Calculated properties

[hybrid DFT (HSE06)] SbNb2VO10 in Pm, no. 6: calculated E_g^dir = 2.212 eV
[DFT (PBE)] Ti3Zn in Pm-3m: electronic density of states near the Fermi level (within about 0.2 eV) = 1.133 states/eV per atom
[DFT (PBE)] ordered AlP0.5As0.5 in R3m, no. 160, -1.2% biaxial strain in the (0001) plane: strain perpendicular to the (0001) plane = 0.613 %
[DFT (LDA)] D03 Ni3Sn: electronic density of states near the Fermi level (within about 0.2 eV) = 0.638 states/eV per atom, Fermi velocity averaged over the Fermi surface = 5.083 10⁵ m/s
[DFT (PBEsol)] CuAlTi2O6 in R3, no. 146, +2.4% biaxial strain in the (0001) plane, other dimensions held (remark: doubtful): one-third of the trace of the high-frequency dielectric tensor = 8.731, n_avg (long-wavelength limit, mean over directions) = 2.955
[PET-OMat-S (machine-learned potential)] GeSi11 in Cm, no. 8: mean atomic volume = 20.6 Å³ per atom
[DFT (r2SCAN)] Cu7AuIn4 in P2/m, no. 10, on the lattice of Ni7AuIn4: electronic density of states near the Fermi level (within about 0.4 eV) = 0.208 states/eV per atom
[hybrid DFT (HSE06)] CoBr2, nanosheet (remark: not the ground state): largest atomic spin magnetic moment = 2.604 μB